DFT results

The Li_{Ga}–Mn_{Ga} complex in wurtzite GaN (charge 0, spin 1, about Cs symmetry, nucleus: Ga with 4 N at 1.92 to 2.03 Å, 3.19 Å from the atom with the most spin, mean of 2 alike) was studied in PBEsol on HSE06 geometries, where its quadrupole coupling eQVzz/h of ⁶⁹Ga equals 22.3 MHz and its net spin on the atom (in its Voronoi cell) equals 0.010 electrons.